Calculated properties

According to EAM (force field), Ti3Co2Cu3 in P-62m has a lowest optical phonon at the zone centre (negative if imaginary) of 53.32 cm⁻¹. According to PET-MAD-S 1.6 (machine-learned potential), WTaGeSi3 in Amm2 has a lowest optical phonon at the zone centre (negative if imaginary) of 151.6 cm⁻¹. At the r²SCAN level, lutetium niobate in P21/c shows a lowest optical phonon at the zone centre (negative if imaginary) of -137.1 cm⁻¹, a mean electronic relative permittivity of 5.089 and a long-wavelength refractive index (mean over directions) of 2.256. At the r²SCAN level, Zr3FeO in Pm-3m (on the lattice of Zr3TiO) shows a lowest optical phonon at the zone centre (negative if imaginary) of 115.6 cm⁻¹. According to r²SCAN, TaIrPtZn in I-4m2 has a lowest optical phonon at the zone centre (negative if imaginary) of 119.0 cm⁻¹. According to PBEsol, antiperovskite Ba3SnO in Pm-3m has a lowest optical phonon at the zone centre (negative if imaginary) of 41.54 cm⁻¹. At the r²SCAN level, Cd2Si2PSbAs2 in C2 (+2% uniaxial strain along [010]) shows a lowest optical phonon at the zone centre (negative if imaginary) of 50.23 cm⁻¹. According to PBEsol, Zr3HfSi4 in Pm has a lowest optical phonon at the zone centre (negative if imaginary) of 126.3 cm⁻¹, an electron-phonon coupling constant λ of 0.146 and an electrons' mean free path at 300 K of 16.64 nm. According to LDA, CaMgIn2 in Fm-3m has a lowest optical phonon at the zone centre (negative if imaginary) of 84.34 cm⁻¹. According to MACE-MPA-0 (machine-learned potential), NaGaH in R-3m has a lowest optical phonon at the zone centre (negative if imaginary) of 125.0 cm⁻¹. According to HSE06, ZrTiAs in I4/mmm has a lowest optical phonon at the zone centre (negative if imaginary) of 118.7 cm⁻¹. At the PBEsol level, InAl3AsBi3 in Amm2 shows a lowest optical phonon at the zone centre (negative if imaginary) of 30.70 cm⁻¹. At the PBE0 level, MgCd4S5 in R3m shows a lowest optical phonon at the zone centre (negative if imaginary) of 31.51 cm⁻¹. According to PBEsol, NiAl4 in R-3m has a lowest optical phonon at the zone centre (negative if imaginary) of 93.20 cm⁻¹. At the rVV10 level, GeSnS3Te in P3m1 shows a lowest optical phonon at the zone centre (negative if imaginary) of 25.85 cm⁻¹. According to HSE06, nickel stannate in R-3 (ε = -2.25% along [11-20], all other strain components zero) has a lowest optical phonon at the zone centre (negative if imaginary) of 152.7 cm⁻¹. According to PET-OMat-S (machine-learned potential), In4N2PSb in P3m1 (on the lattice of In4N2PAs) has a lowest optical phonon at the zone centre (negative if imaginary) of 18.23 cm⁻¹. At the PBEsol level, RbBiS2 in R-3m shows a lowest optical phonon at the zone centre (negative if imaginary) of 53.59 cm⁻¹, a mean lattice thermal conductivity at 300 K of 1.859 W/(m K), a lattice thermal conductivity across the c axis at 300 K of 2.046 W/(m K), a lattice thermal conductivity along the c axis at 300 K of 1.484 W/(m K) and a mean lattice thermal conductivity at 300 K with a single isotope of each element of 1.862 W/(m K). According to PBEsol, BaSr2CaTe4 in P2/m has a lowest optical phonon at the zone centre (negative if imaginary) of 45.48 cm⁻¹, a mean electronic relative permittivity of 6.426 and a long-wavelength refractive index (mean over directions) of 2.535. At the PBEsol level, InAl3As4 in P-43m (+0.8% [001] uniaxial strain) shows a lowest optical phonon at the zone centre (negative if imaginary) of 65.89 cm⁻¹, a mean lattice thermal conductivity at 300 K of 23.16 W/(m K), a lattice thermal conductivity across the c axis at 300 K of 23.11 W/(m K), a lattice thermal conductivity along the c axis at 300 K of 23.25 W/(m K) and a mean lattice thermal conductivity at 300 K with a single isotope of each element of 23.20 W/(m K). According to r²SCAN, Ti3S in R-3c has a lowest optical phonon at the zone centre (negative if imaginary) of 23.49 cm⁻¹. At the HSE12 level, ScPtNi2 in P4/mmm (at 10 GPa) shows a lowest optical phonon at the zone centre (negative if imaginary) of 163.3 cm⁻¹. According to HSE06, RbMgBi in P4/nmm has a lowest optical phonon at the zone centre (negative if imaginary) of 51.93 cm⁻¹. According to r²SCAN, In6AlAs6Sb in R3m has a lowest optical phonon at the zone centre (negative if imaginary) of 24.80 cm⁻¹.